Simulation summary

clean 2×1-reconstructed Ge(001) surface, band of the bend of GeH bonded to three Ge (2 modes per cell) at the reacting site after the step AsH3(g) → AsH2* + H* (at the two atoms of one dimer (bare Ge and bare Ge)), 2.6 nm² supercell
functional: r2SCAN+rVV10
remark: the product may have lower forms
intensity-weighted mean harmonic frequency: 548 1/cm
vibrational wavenumber in the harmonic approximation with hydrogen exchanged for deuterium: 392 1/cm

ZrO₂(1̄11) (monoclinic, hydroxylated, bridging OH at 4.5 nm⁻²), C atom (bonded to H and 2 C; one of 5 alike) of intact adsorbed PhSH, surface coverage 0.75 nm⁻²
functional: r2SCAN ΔSCF on r2SCAN+rVV10 geometries
remark: not checked against measurements; at best metastable, as a reacted form is lower
core-level C 1s binding-energy shift (relative to C bonded to H and 2 C in gaseous PhSH, a mean over 5 such atoms): -0.60 eV
initial-state part of the C 1s shift (relative to C bonded to H and 2 C in gaseous PhSH, a mean over 5 such atoms): 0.50 eV
final-state (screening) part of the C 1s shift (relative to C bonded to H and 2 C in gaseous PhSH, a mean over 5 such atoms): -1.10 eV